Calculated properties

compound; symmetry; method; result
Sr2BiMnSe5; Cmc21; DFT-HSE06; theoretical band gap in one spin channel 2.41 eV
MnHgAg₂Cl₆; R3, No. 146; r²SCAN+U+rVV10 shifted to the HSE06 gap; "theoretical offset of the absorption onset above the band gap 0.32 eV; direct absorption edge (α = 10 μm⁻¹) 3.40 eV; α_direct at λ = 589 nm 0.00 per μm; ideal solar cell efficiency for a 0.5 μm thick absorber with direct absorption only 6.9 %"